Calculated properties

MoO2I* dissociation to MoOI* and O* on Mo/Si-terminated t-MoSi2(110)
functional: rev-vdW-DF2
breaking Mo-O bond distance at the TS: 2.50 Å
magnitude of the TS imaginary frequency with the slab atoms held fixed: 66 cm^-1
net Bader charge of the adsorbate at the transition state: -1.80 e
zero-point vibrational energy correction to the forward reaction barrier: -0.01 eV